DFT results

Within r²SCAN+rVV10, the etch step (*Si)(*SiH)2SiH + NF2(g) → (*Si)(*SiH)2Si• + NHF2(g) (NF2• taking H) on (110)-oriented silicon in which every top surface atom carries one H atom (simulation box with 1.25 nm² in-plane area) (remark: this method missed its lab check on barriers; semilocal DFT tends to lower or remove radicals' barriers) is found to have an activation barrier (from the adsorbed state) of 0.40 eV, a transition-state energy (relative to the separated reactants) of 0.27 eV, a reverse barrier (from the adsorbed products) of 0.28 eV and an overall barrier (largest rise from any state to a later one, desorption included) of 0.40 eV.
The reaction Ge-O-H* + SiCl4 → Ge-O-SiCl3* + HCl (next cycle's ligand exchange; following O-H* + GeCl4 → O-GeCl3* + HCl and then O-GeCl3* + H2O → O-GeCl2(OH)* + HCl and then O-GeCl2(OH)* + H2O → O-GeCl(OH)2* + HCl and then O-GeCl(OH)2* + H2O → O-Ge(OH)3* + HCl; the grafted Ge is bonded to one O of the surface) on low-cristobalite SiO2(101) carrying 4.9 single (Q³) SiOH groups per 100 Å² (simulation box cross-sectional area: 1.63 nm2) was studied in HSE06-D3(BJ)//r²SCAN+rVV10 with a ωB97M-V cluster correction (remark: r2SCAN+rVV10 missed its lab check on barriers; a lower path may exist), where its activation barrier (from the adsorbed state) equals 0.83 eV, its transition-state energy (relative to the separated reactants) equals 0.35 eV, its reverse barrier (from the adsorbed products) equals 1.16 eV and its overall barrier (largest rise from any state to a later one, desorption included) equals 0.83 eV.
The reaction Zn(C2H5)2(g) + NH2* → NH(ZnC2H5)* + C2H6(g) (exchange with a surface group; the two bonds swap partners) at a surface Ga atom on GaN(0001) surface with spectator H adatoms away from the reaction site (H coverage of 3/4 monolayer, adjacent Ga-H group, surface supercell of 1.05 nm²) was studied in r²SCAN+rVV10 (remark: not checked against measurements; a barrierless path may exist; a higher saddle may lie on the way; the saddle covers only a later part of the step; the surface rearranged as it relaxed), where its activation barrier (from the start of the path) equals 1.62 eV, its transition-state energy (relative to the separated reactants) equals -0.87 eV and its overall barrier (largest rise from any state to a later one, desorption included) equals 1.77 eV.
The reaction N-H* + Pt(MeCp)Me3 → N-Pt(MeCp)Me2* + CH4 (first ligand exchange) on β-Si3N4(0001) with respective NH2 and NH surface densities of 6.0 and 6.0 nm⁻² (simulation box cross-sectional area: 1.50 nm2) was studied in rev-vdW-DF2//r²SCAN+rVV10 (remark: r2SCAN+rVV10 missed its lab check on barriers), where its activation barrier (from the adsorbed state) equals 2.04 eV, its transition-state energy (relative to the separated reactants) equals 1.48 eV, its reverse barrier (from the adsorbed products) equals 1.25 eV and its overall barrier (largest rise from any state to a later one, desorption included) equals 2.04 eV.
The reaction AlCl3(g) → AlCl2* + Cl* (dissociative adsorption) at the two atoms of one dimer (bare Ge and bare Ge) on hydrogen-passivated (2×1) reconstruction of the germanium (001) surface, outside the reaction site (slab model with a 2.56 nm² lateral cell) was studied in r²SCAN+rVV10 (remark: this method missed its lab check on barriers; no saddle was found), where its activation barrier (from the adsorbed state) equals 0.46 eV.
The reaction O-AlMeCl* + H2O2 → O-AlCl(OMe)* + H2O (oxidant's insertion; following O-H* + AlMe2Cl → O-AlMeCl* + CH4; the grafted Al is bonded to one O and two OH of the surface) on hydroxylated α-Al2O3(0001) surface bearing 15.3 bridging OH per nm² (simulation box cross-sectional area: 1.37 nm2) was studied in r²SCAN+rVV10 (remark: not checked against measurements; a structure isn't fully relaxed), where its activation barrier (from the adsorbed state) equals 0.51 eV, its transition-state energy (relative to the separated reactants) equals -0.36 eV and its reverse barrier (from the adsorbed products) equals 4.50 eV.